DFT results

Crystal	Space group	Case	Method	Result	measured
RbBrO3	R3m	-	r²SCAN	ρ_calc 3.94 g/cm³; energy above the convex hull of competing phases 134 meV atom⁻¹; atomization energy per atom 2.80 eV per atom	-
barium thorium oxide (BaThO₃)	Imma	-	r²SCANh	calculated smallest direct gap 5.02 eV; ρ_calc 7.59 g/cm³; energy above the convex hull of competing phases 17 meV atom⁻¹	BaThO3 (cubic perovskite, Pm-3m): density 7.63 g/cm³ (theoretical density)
Co₂ScTaN₄	P3̄m1	-	r²SCAN+rVV10	calculated band gap 0.00 eV	-
CaTi2O4-type ferrosoferric oxide	-	-	r²SCAN	maximum on-site magnetic moment 3.69 μ_B; μ_0M_s 0.00 T; energy of the lowest non-ferromagnetic order relative to the ferromagnetic state -134 meV per magnetic atom	Fe3O4 (Fd-3m): ordered moment 3.82 μB (for Fe, A site, polarized neutron diffraction); Fe3O4 (magnetite, Fd-3m): saturation magnetisation 0.6 T (saturation)
CaSnBr4	P21/m	-	r²SCAN+rVV10	E_form -1.53 eV per atom	-
BaNiN	Cmcm	double counting: following, kelvin: 600	PBEsol+DMFT at 600 K, paramagnetic	DMFT spectral gap in the paramagnetic state 0.0 eV; correlation-induced mass enhancement calculated with DMFT 1.5; Sommerfeld parameter γ per f.u. in dynamical mean-field theory (DMFT) 5.4 mJ/(mol K²); largest dynamically screened local magnetic moment along a single axis in the paramagnetic phase (DMFT) 0.2 μ_B; largest equal-time local moment along one axis in DMFT 1.03 μ_B	-
magnesium thioindate (MgIn₂S₄)	P3̄m1	-	HSE	calculated band gap 2.03 eV	-
tetragonal Rb₂KInF₆	-	-	HSE	net magnetic moment μ 0.00 μB per atom	-
Ni₂RhAl₃	P4/mmm	-	r²SCAN	net magnetic moment μ 0.00 μB per atom	-
LaRu₃Si₂	Cccm	-	r²SCAN	ρ_calc 8.35 g/cm³; energy above the convex hull of competing phases 99 meV atom⁻¹; atomization energy per atom 6.05 eV per atom; electronic density of states at the Fermi level N(E_F) 0.63 per eV per atom	-
Sr₄NiTaO₈	Imma	-	r²SCAN+U	ρ_calc 6.15 g/cm³; energy above the convex hull of competing phases -19 meV atom⁻¹	-
Ca3Zn2Si4	P-62m	-	r²SCAN	volume 20.9 Å3/atom	-
SrMnCl5	Pmmm	-	r²SCAN+U	maximum on-site magnetic moment 3.73 μ_B; μ_0M_s 0.00 T; energy of the lowest non-ferromagnetic order relative to the ferromagnetic state -35 meV per magnetic atom	-
Rh₄SnAs₃	Imm2	-	r²SCAN	volume 16.5 Å3/atom	-
SrBi2O4	I4/mmm	-	r²SCAN+rVV10	ρ_calc 7.76 g/cm³; atomization energy per atom 4.46 eV per atom	SrBi2O4 (C2/m): density 7.392 g/cm³ (from XRD lattice parameters)
KBeAs	P6₃/mmc	-	r²SCAN+rVV10	net magnetic moment μ 0.00 μB per atom	-